Simulation summary

Al1 B2 Fe1 O6 [P312], temperature: 300, grain: 20 by Boltzmann equation in PET-OMat, on a structure that the potential relaxed and DFT didn't => direction-averaged κ$_L$ for 20 nm grains at room temperature from the phonon BTE with an MLIP 6.22 W/(m·K)